Computed values

r2SCAN meta-GGA run on CaN3TaZn [Cc] finished: computed energy gap = 3.1 eV
r2SCAN meta-GGA run on NiSi5P4 [I-4] finished: E_f = -0.2 eV atom⁻¹
r2SCAN, for the best-conducting or the mean polarisation run on As2Se4Si [Pccm] finished: lowest plasmon energy ħω_p (highest-conductivity or averaged polarization) = 3.41 eV
r2SCAN meta-GGA run on Sb2Te3 [C2/m], temperature: 600, carriers: electrons, doping: 19 finished: fraction of electron scattering due to polar phonons in the pure crystal at 600 K = 90 %, intrinsic electron–polar-phonon scattering rate at 600 K = 64.1 per ps, AMSET n-type conductivity at 600 K for n = 10¹⁹ cm⁻³ = 179 S/cm, conduction-band deformation potential = 1.3 eV, ε∞ used in AMSET = 27.8
r2SCAN meta-GGA run on Ba2Zn5O7 [Pmn21] finished: max. k_t² = 42.9 %, highest longitudinal piezoelectric charge constant = 79.2 pC/N, e33,max = 2.76 C/m², maximum e31,f = 3.85 C/m², largest g33 over all crystal orientations = 224.2 mV m/N, (e31,f²/ε)_max = 66.7 GPa
r2SCAN+rVV10 run on Se6TiTl2W2 [P-62m] finished: volume = 23 Å³/atom
r2SCAN meta-GGA run on D019 GaTi3, (0001)-oriented surface finished: surface formation energy = 2.1 J m-2
r2SCAN with the gap of HSE06, with independent particles run on Bi2CaMg2O12Si3 [I41/acd] finished: largest principal value of the long-wavelength refractive index n∞ = 1.96, Wemple–DiDomenico oscillator energy = 9.2 eV
r2SCAN meta-GGA run on Al2CaPt2 [I4/mmm], (105)-oriented surface finished: surface formation energy = 1.3 J m-2
r2SCAN+rVV10 run on BrCl3CuPd [Pbam] finished: shear modulus = 10 GPa, Young's modulus = 25 GPa
r2SCAN meta-GGA run on GeLu5Pb3 [Cmc21] finished: total magnetic moment per atom = 0.0 μ_B/atom
r2SCAN+U with the gap of HSE06, with independent particles run on Ag2CuO4 [P21/c] finished: 365 nm k value of the film = 2.25, 365 nm refractive index (RI) of the film = 3.18
r2SCAN with the coupling to phonons run on Hg2Pt5Ti [P4/mmm] finished: electronic heat capacity coefficient γel (r2SCAN functional) = 3.95 mJ/(mol K²)
r2SCAN meta-GGA run on B2Mo3S9 [P-62m] finished: ε_elec from r2SCAN = 9.29
r2SCAN+rVV10 run on Dy2Se5 [Cmcm] finished: volume = 23 Å³/atom
r2SCAN+U+rVV10 run on delafossite CuInO2 finished: incompressibility = 142 GPa
r2SCAN+rVV10 run on AgAl2LiSe4 [I-4], (101)-oriented surface finished: surface formation energy = 0.6 J m-2
HSE06+D3 run on orthorhombic I O2Ti finished: computed minimum vertical gap between the valence and conduction bands = 3.72 eV, density = 4.76 g/cc, energy relative to competing phases = 38 meV per atom [observed: band gap 3.2 eV (brookite, direct), density 4.17 g/cm³ (brookite, given as relative density)]
HSE06 hybrid DFT run on S6ScTa3 [P63/mcm] finished: computed minimum vertical gap between the valence and conduction bands = 0.91 eV, density = 6.98 g/cc, energy relative to competing phases = -51 meV per atom
Boltzmann equation in r2SCAN, with N's mass set to 7 run on ZnGeN2 [I-42d], temperature: 300, mass of: N, mass: 7.0 finished: coherence fraction κC/(κP + κC) at room temperature from r2SCAN BTE calculations with one element's mass modified = 0.40 %, relative weight of four-phonon processes in the scattering of heat-conducting phonons at room temperature after changing the mass of one atomic species (r2SCAN Boltzmann transport) = 3.1 %, mean free path Λ50 at which the normalized cumulative κ_lat reaches 0.5 (r²SCAN BTE, one element's mass modified, T = 300 K) = 340.9 nm, κph,a (300 K, r2SCAN BTE, modified mass for one atomic species) = 70.59 W/m·K, b-axis lattice thermal conductivity at room temperature (BTE, r2SCAN) with the atomic mass of one element changed = 70.59 W/m·K, κph ∥ c (300 K, phonon BTE, DFT-r2SCAN, modified mass for one element) = 81.12 W/m·K
r2SCAN meta-GGA run on Ca2SbSe7Y6 [P63/mmc] finished: E_f = -2.0 eV atom⁻¹
AMSET without the carriers' screening of phonons (r2SCAN's bands fitted to HSE06's, with spin-orbit coupling) run on inverse perovskite NSbSr3, temperature: 600, bands: hse06, carriers: holes, doping: 19 finished: hole mobility at 600 K (AMSET) = 24 cm² V⁻¹ s⁻¹, μh (AMSET, 600 K, second-best axis) = 24 cm² V⁻¹ s⁻¹, POP share of the total hole scattering rate at 600 K (pure crystal) = 99 %, Fröhlich scattering rate for holes in the pristine material at 600 K = 187.0 per ps, hole drift mobility μ computed using AMSET at a carrier density of 10¹⁹ cm⁻³ and 600 K = 22 cm² V⁻¹ s⁻¹, p-type conductivity at p = 10¹⁹ cm⁻³ and 600 K (AMSET) = 35 S/cm
DD-r2SCANH with spin-orbit coupling run on Lu2O3 [R-3c] finished: computed energy gap = 6.9 eV [observed: Lu2O3 (cubic, Ia-3): band gap 5.8 eV]
AMSET without the carriers' screening of phonons (r2SCAN's bands fitted to HSE06's, with spin-orbit coupling) run on AgCu2Sc3Se6 [P31m], temperature: 900, bands: hse06, carriers: electrons, doping: 19 finished: μn at 900 K from AMSET = 4 cm² V⁻¹ s⁻¹, AMSET electron mobility along the second-best axis at 900 K = 6 cm² V⁻¹ s⁻¹, fraction of electron scattering due to polar phonons in the pure crystal at 900 K = 93 %, intrinsic electron–polar-phonon scattering rate at 900 K = 334.8 per ps, electron mobility at n = 10¹⁹ cm⁻³ and 900 K (AMSET) = 4 cm² V⁻¹ s⁻¹, AMSET n-type conductivity at 900 K for n = 10¹⁹ cm⁻³ = 6 S/cm